the reaction MoOBr2* → MoBr2* + O* on Mo/N-terminated β-Mo2N(001); optB88-vdW//rev-vdW-DF2 (remark: this method puts whole depositions too far uphill); reaction energy for separately adsorbed reactants and products: 0.15 eV
TiH2Cl⁻(g) → TiH2(g) + Cl⁻(g); ωB97M-V//ωB97X-D3(BJ) (remark: not checked against measurements); dissociation energy at 0 K: 2.67 eV
aqueous conversion of [HfCl(OH)(H2O)6]²⁺ (dodecahedral, singlet) to [HfCl(OH)(H2O)5]²⁺ (pentagonal bipyramidal, singlet), water in the balanced reaction taken as liquid; r²SCAN-D4/SMD//B3LYP-D4 with no outer waters (remark: not checked against measurements); change in standard Gibbs free energy at 25 °C: -2.0 kJ/mol
dissociative electron capture by gaseous TaOBr2 to give TaOBr⁻ and atomic bromine; CCSD(T)//ωB97X-D3(BJ) (remark: not checked against measurements; includes a large, rough spin-orbit shift); thermochemical threshold at 0 K: 2.58 eV